Computed values

[rev-vdW-DF2] bilayer of GaSe-type GaInS2 (S-In-Ga-S from the bottom) on SnS2 sliding from AbC AccA to AbC BaaB stacking, bottom-up stacking notation, uppercase anions, strained into a commensurate 1×1 cell (remark: not checked against measurements; this method probably binds layers somewhat too strongly): interlayer binding energy (in AbC AccA stacking) = 16.54 meV/Å², activation energy for interlayer sliding from AbC AccA stacking = 19.40 meV per unit cell, sliding barrier normalized by interface area, starting from AbC AccA stacking = 1.632 meV/Å², energy barrier to sliding out of AbC BaaB stacking = 12.07 meV per unit cell
[optB86b-vdW] bilayer of ZrSSe (S-Zr-Se from the bottom) sliding from AbC AbC to AbC BcA stacking, stacking written from the bottom layer up, anion sites capitalized (remark: not checked against measurements; sensitive to the choice of valence shells): E_b in AbC AbC stacking = 22.46 meV/Å², interlayer sliding barrier out of the AbC AbC stacking = 33.19 meV per unit cell, interlayer sliding barrier per area (AbC AbC start) = 2.787 meV/Å², barrier for layer sliding away from the AbC BcA registry = 2.70 meV per unit cell, maximum restoring shear stress for interlayer sliding away from AbC AbC stacking = 501 MPa
[optB86b-vdW] WSSe bilayer undergoing AbA BcB → AbA CaC interlayer sliding, layers S-W-Se (lower) and Se-W-S (upper) counted from the bottom, ε_biaxial = +2%, registry given bottom first, anions in caps (remark: not checked against measurements; sensitive to the choice of valence shells): binding energy between the layers = 24.13 meV/Å², energy barrier for interlayer sliding = 15.30 meV per unit cell, activation energy per unit area for layer sliding = 1.626 meV/Å², peak interlayer shear stress τ_max = 433 MPa
[optB86b-vdW] monolayer AlS in the GaSe structure on polar monolayer α-In2Se3, 2×2 on √3×√3 cells, rotated by 30°, the polar layer strained to fit, the polar layer's dipole towards GaSe-type AlS, which lies on its fourfold side (remark: not checked against measurements; sensitive to the choice of valence shells): binding energy between the layers = 15.74 meV/Å², d_int (distance between the layers' facing atomic planes) = 3.400 Å
[optB86b-vdW] polar α-In2Se3-type monolayer Ga2Te3 carrying a H-MoTe2 monolayer on top, 2×2 on √3×√3 cells, rotated by 30°, the polar layer strained to fit, the polar layer's dipole away from H-MoTe2, which lies on its sixfold side (remark: not checked against measurements; rough, as the gap is nearly or fully closed; sensitive to the choice of valence shells): binding energy between the layers = 19.49 meV/Å², d_int (distance between the layers' facing atomic planes) = 3.650 Å
[rev-vdW-DF2] bilayer of BiTeI (I-Bi-Te from the bottom) on BiTeI (Te-Bi-I from the bottom) sliding from AbC AcB to AbC BaC stacking, stacking written from the bottom layer up, anion sites capitalized (remark: not checked against measurements; sensitive to the choice of valence shells): binding energy between the layers = 13.63 meV/Å², energy barrier for interlayer sliding = 17.82 meV per unit cell, activation energy per unit area for layer sliding = 1.086 meV/Å², peak interlayer shear stress τ_max = 220 MPa
[r2SCAN+rVV10] a bilayer of MoSiGeN4 (N-Si-N-Mo-N-Ge-N from the bottom) on MoSi2N4 sliding from AbBcBbA BcCaCcB to AbBcBbA CaAbAaC stacking, sites lettered from the bottom, anions in capitals, strained to a common lattice (remark: not checked against measurements): interlayer binding energy (in AbBcBbA BcCaCcB stacking) = 26.55 meV/Å², sliding barrier (out of AbBcBbA BcCaCcB stacking) = 13.33 meV per unit cell, sliding barrier per area (out of AbBcBbA BcCaCcB stacking) = 1.811 meV/Å², sliding barrier (out of AbBcBbA CaAbAaC stacking) = 13.33 meV per unit cell, peak interlayer shear stress (out of AbBcBbA BcCaCcB stacking) = 545 MPa
[optB86b-vdW] antiparallel bilayer of GaS sliding from AbbA BaaB to AbbA CbbC stacking, stacking written from the bottom layer up, anion sites capitalized (remark: not checked against measurements; this method probably binds layers somewhat too strongly): interlayer binding energy (in AbbA CbbC stacking) = 19.06 meV/Å², energy barrier for interlayer sliding away from AbbA CbbC stacking = 13.30 meV per unit cell, sliding barrier per area (out of AbbA CbbC stacking) = 1.191 meV/Å², ΔE_slide out of AbbA BaaB stacking = 12.86 meV per unit cell
[optB86b-vdW] 1L-GaS on polar 1L-CuGaP2Se6, √3×√3 on 1×1, 30° twist, polar layer lattice-matched by strain, its polarization P directed away from GaS, contact at its Cu-free surface (remark: not checked against measurements; the polarity is only the starting one, as the polar layer doesn't keep both; sensitive to the choice of valence shells): binding energy between the layers = 20.43 meV/Å², d_int (distance between the layers' facing atomic planes) = 3.170 Å
[rev-vdW-DF2] 1L-HfSe2 on polar 1L-CuInP2Se6, √3×√3 on 1×1, 30° twist, polar layer lattice-matched by strain, its polarization P directed away from HfSe2, contact at its Cu-free surface (remark: not checked against measurements; sensitive to the choice of valence shells): binding energy between the layers = 18.94 meV/Å², d_int (distance between the layers' facing atomic planes) = 3.090 Å
[optB86b-vdW] stack of α-In2Se3-type Ga2Se3 (fourfold side down), α-In2Se3-type Ga2Se3 (fourfold side down) and α-In2Se3-type Ga2Se3 (fourfold side up) (bottom to top) in AbBcA BcCaB CbAaC stacking, stacking written from the bottom layer up, anion sites capitalized (remark: not checked against measurements; rough, as the gap is nearly or fully closed; sensitive to the choice of valence shells): interlayer binding energy per unit area per interface = 20.34 meV/Å²
[rev-vdW-DF2] bilayer of α-In2Se3-type Ga2Te3 (fourfold side down) on α-In2Se3-type Ga2Te3 (fourfold side up) sliding from AcBbA BaAcB to AcBbA CbBaC stacking, stacking written from the bottom layer up, anion sites capitalized (remark: not checked against measurements; rough, as the gap is nearly or fully closed; a layer's own planes slip at some shifts, so it may keep its form only by symmetry; sensitive to the choice of valence shells): interlayer binding energy (in AcBbA CbBaC stacking) = 16.69 meV/Å²